First-principles data

formula	symmetry	case	method	remark	result
Zn2Cd3S3Te2	Cm, No. 8	-	r2SCAN+D3(BJ)-ATM+SOC	doubtful: it includes the strain energy of another functional's geometry	ΔEf -0.72 eV/atom
GeSi3C3Sn	Amm2, No. 38	-	DFT-PBEsol	-	lowest optical phonon frequency at Γ (imaginary shown as negative) 93.16 cm⁻¹
BiSr2KO5	Immm, No. 71	-	MACE-MPA-0 (machine-learned potential)	-	modulus of rigidity (Hill average) 36.74 GPa; isotropic Young's modulus in the Voigt–Reuss–Hill (VRH) scheme 95.00 GPa; ν (Hill average) 0.293; speed of sound (longitudinal, polycrystalline) 4.888 km s⁻¹; transverse wave speed cT in a polycrystalline solid 2.645 km s⁻¹; Debye temperature ΘD from the average sound velocity 337.3 K
LuH2Br	R-3m, No. 166	free-standing 2D crystal, 2 layers	rVV10	-	CBM depth below vacuum 3.30 eV
AlSbO4	C2/m, No. 12	-	DFT-HSE06	-	ΔEf -2.09 eV/atom
Mg2CdHgTe4	P3m1	(11-20) surface, 11.4 Å film	SOGGA	-	IP 5.28 eV
IrMn8Nb3	P3m1, No. 156	neutral vacant Mn site (site 2 of 4), 36-atom cell, from the pure elements	MACE-MPA-0 (machine-learned potential)	-	defect formation energy 1.81 eV
Cu4In3Sn3Bi2	Cm	-	DFT-PBEsol	-	average volume per atom 22.2 A^3/atom
Zn2SiO4-V	-	Bi on the Si site, 1 in 4	DFT-PBEsol	doubtful	substitution energy 6.40 eV
VGaO4	Pnc2, No. 30	-	rSCAN	doubtful: it includes the strain energy of another functional's geometry	ΔEf -2.34 eV/atom
(10-10)-oriented SnIn2Rh2 surface	P-3m1, No. 164	3.8 Å film	DFT-HSE06	-	E_vac − EF 4.15 eV
LaO2	C2/m	P substituting for O (5-fold site), 1 in 36	mTASK	-	net magnetic moment of the simulation cell (spin only) 1 Bohr magnetons; maximum atom-resolved spin moment 0.309 Bohr magnetons